Calculated properties

FeBi$_2$ (I4/mcm, no. 140), up-down-up-down spin configuration; rev-vdW-DF2; magnetic moment 0.0 μB per atom
Mn$_2$Al$_2$Si (P-3m1, no. 164); GGA-PBEsol; magnetic moment 0.7 μB per atom